Computed values

## monoclinic C4H8Br2CdN8 (space group P2_1/c)
r²SCAN+rVV10 and r²SCAN results
strongest IR peak position: 2220 1/cm
band strength A of the most intense IR absorption: 2752 km/mol
infrared intensity sum: 17148 km/mol
highest LO frequency of the IR-active modes: 3616 1/cm

## orthorhombic SiSF2 (space group Pnna)
r²SCAN+rVV10 and r²SCAN results
strongest IR peak position: 501 1/cm
band strength A of the most intense IR absorption: 323 km/mol
infrared intensity sum: 1220 km/mol
highest LO frequency of the IR-active modes: 975 1/cm

## triclinic ZnGa2Te3Se (space group P1)
r²SCAN+rVV10 and r²SCAN results
strongest IR peak position: 190 1/cm
band strength A of the most intense IR absorption: 209 km/mol
infrared intensity sum: 1171 km/mol
highest LO frequency of the IR-active modes: 246 1/cm

## RbYbI3 (space group Pnma)
r²SCAN+rVV10 and r²SCAN results
strongest IR peak position: 97 1/cm
band strength A of the most intense IR absorption: 67.3 km/mol
infrared intensity sum: 233 km/mol
highest LO frequency of the IR-active modes: 131 1/cm